Computed values

WTiMo2S8 (space group No. 156), substitutional Cr impurity at the Mo site (site 1 of 2), sublattice concentration 1/6; r2SCAN-L; electronic density of states near the Fermi level (within about 0.4 eV) 0.154 states/eV per atom
Ti$_{4}$Ru$_{3}$Cu (space group Pmmm, orthorhombic), Sc at the Ti position (next to 4 Cu and 4 Ru), 1 out of 16; HSE06; electronic density of states near the Fermi level (within about 0.4 eV) 0.426 states/eV per atom
Cr$_{4}$GeC$_{2}$P (space group P$\bar{6}$m2, hexagonal), As at the P position, 1 out of 4; r2SCAN; electronic density of states near the Fermi level (within about 0.4 eV) 0.683 states/eV per atom; spin polarization around the Fermi energy 43.29 %; total spin moment per cell 30.25 Bohr magnetons; max. atomic spin moment m$_{s}$ 2.099 Bohr magnetons
Zr$_{7}$In (space group Fm$\bar{3}$m, cubic), neutral Zr vacancy (next to 12 Zr), supercell size: 32 atoms; HSE06; electronic density of states near the Fermi level (within about 0.4 eV) 1.019 states/eV per atom
MgSc$_{3}$S (space group Pm$\bar{3}$m, cubic), Mn at the Mg position, 1 out of 8; HSE06 (remark: doubtful); electronic density of states near the Fermi level (within about 0.4 eV) 0.569 states/eV per atom; spin polarization around the Fermi energy 2.16 %; total spin moment per cell 2.515 Bohr magnetons; max. atomic spin moment m$_{s}$ 4.880 Bohr magnetons
Ca6IrAg5 (space group C2/m), Pt substituting for Ag (next to 8 Ca), 1 in 15; HSE06; electronic density of states near the Fermi level (within about 0.4 eV) 0.421 states/eV per atom
Pt3Al (space group P4/mbm), Na substituting for Pt (site 3 of 3), 8.33% Na; r2SCAN; electronic density of states near the Fermi level (within about 0.4 eV) 0.431 states/eV per atom
ScFe$_{6}$Ga$_{6}$ (space group C2/m, monoclinic), Hg at the Ga position (site 2 of 3), 1 out of 12; r2SCAN+rVV10; electronic density of states near the Fermi level (within about 0.4 eV) 0.487 states/eV per atom; spin polarization around the Fermi energy -3.97 %; total spin moment per cell 25.6 Bohr magnetons; max. atomic spin moment m$_{s}$ 2.502 Bohr magnetons